HSE06 ΔSCF on r2SCAN+rVV10 geometries gives a C atom (bonded to 3 H and Al; one of 2 alike) of intact adsorbed AlMe2(OiPr) on hydroxyl-free, siloxane-reconstructed α-quartz SiO2(0001) surface (0.70 nm⁻² coverage) (remark: not checked against measurements) a C 1s BE shift from the gas-phase DMAI value for C with bonds to 3 H and Al of -0.56 eV.